| crystal | case | functional | remark | result |
|---|---|---|---|---|
| a-Al2O3 functionalized with OH at 7.2 groups/nm² | surface Al atom (bonded to 4 O, and to O of the adsorbate; 1.1 Å below the adsorbate-free surface's top heavy atom) beside intact adsorbed Hf(MeCp)2Me(OMe), areal coverage of 0.45 per square nanometer | r2SCAN ΔSCF on r2SCAN+rVV10 geometries | its lab check passed, but had no case like this; one small patch, and a learned potential made the glass; the surface is metastable, as it has a lower form; its calibration, in a metal, may not carry over; a bond of the surface opens | Al 2p3/2 BE (vs. E_vac of the adsorbate-free surface, one-point calibration to experiment) 79.48 eV |
| amorphous In-Ga-Zn-O (In:Ga:Zn = 1:1:2) | Zn atom (bonded to 4 O; 3.60 Å from the defect) at an O vacancy (charge +2; the missing O was bonded to 1 Ga and 3 Zn; nearest metals Zn at 2.1 Å, Zn at 2.3 Å, Ga at 2.9 Å, Zn at 2.9 Å and Zn at 3.4 Å) | r2SCAN | not checked against measurements; a learned potential made the glass; without the cell's charged background, about 0.2 eV higher per unit of positive charge; with the core hole its sign may differ | initial-state Zn 1s core-level binding energy shift relative to the Zn average in the defect-free film 0.11 eV; initial-state contribution to the Zn 1s binding energy shift, referenced to the same atom with no defect present -0.03 eV |
| Si(CH3)(OH)2–OSiH3 + H3PO4 (aqueous Si–O cleavage, low-k organosilicate cluster model) | 1 M etchant, 2 more waters treated explicitly, associative channel, distinct from the lowest-lying path found | ωB97M-V/SMD//B3LYP-D4 | this method missed its lab check | effective activation Gibbs energy at 25 °C (maximum rise above the lowest preceding minimum, reactants included) 81.4 kJ/mol |
| H interstitial in amorphous In-Hf-O (In:Hf = 5:1) | q = +1, O–H group with O–In = 2.21, 2.28, 2.36 Å and H···O = 2.04 Å to the next O | r2SCAN | a learned potential made the glass; this method's wavenumbers just missed their lab check | O-H stretching vibration wavenumber without anharmonic correction 3632 cm-1; r(O–H) 0.972 Å; Bader charge on H 0.58 e |
| HCOOH(ads) → COOH(ads) + H(ads) on MeCp-covered Ir(111) (1.9 MeCp/nm²) | surface cell area 1.61 nm² | harmonic transition-state theory on r2SCAN+rVV10//rev-vdW-DF2 | the same calculation in rev-vdW-DF2 missed its lab check on clean surfaces' barriers | log₁₀ of the forward rate constant k_f (s⁻¹) at 200 °C 8.6; log₁₀ of the forward rate constant k_f (s⁻¹) at 300 °C 9.1; log₁₀ of the forward rate constant k_f (s⁻¹) at 400 °C 9.4; log₁₀(k_−1/s⁻¹), reverse step, per site with θ = 1 for each reacting adsorbate, T = 300 °C 0.5 |
| interstitial H in amorphous In-Sn-Zn oxide (In:Sn:Zn = 1:1:1) | mean over O sites bonded to 2 In + 2 Sn | r2SCAN | a learned potential made the glass; not checked against measurements | energy relative to the mean O site, charge state +1 0.42 eV |
| a single Pt adatom on Ru(10-10) | - | transition-state theory on RPBE with PBEsol's prefactor | the same calculation in r2SCAN+rVV10 missed its lab check on barriers; the slab's magnetism may be an artefact; the prefactor is assumed, and may be tenfold off | exchange rate per path with a surface atom at 25 °C 4.9e-19 s⁻¹; exchange rate per path with a surface atom at 100 °C 9.1e-13 s⁻¹; exchange rate per path with a surface atom at 250 °C 1.3e-05 s⁻¹; exchange rate per path with a surface atom at 400 °C 0.12 s⁻¹ |
| amorphous In-Ga-Zn-O (In:Ga:Zn = 1:3:2) | O atom (bonded to 1 In and 2 Ga; 3.94 Å from the defect) at interstitial H (charge +1; as a hydroxyl; nearest metals Ga at 2.5 Å, Ga at 2.5 Å, Ga at 3.3 Å, Zn at 3.4 Å and Ga at 3.5 Å) | r2SCAN | not checked against measurements; a learned potential made the glass; without the cell's charged background, about 0.2 eV higher per unit of positive charge; with the core hole its sign may differ | initial-state O 1s core-level binding energy shift relative to the O average in the defect-free film 0.21 eV; initial-state contribution to the O 1s binding energy shift, referenced to the same atom with no defect present 0.27 eV |